Calculated properties

| Compound | Space group | Functional | Result |
|---|---|---|---|
| TlCuPuSeS2 | P21/m | r2SCAN+rVV10 | sizes of spin moments (with spin-orbit coupling, Pu) 4.04 μB; net spin moment (with spin-orbit coupling) 3.86 μB per formula unit |
| CsAg2ReBr8 | P-1 | r2SCAN+rVV10 | sizes of spin moments (with spin-orbit coupling, Re) 1.76 μB; net spin moment (with spin-orbit coupling) 2.49 μB per formula unit |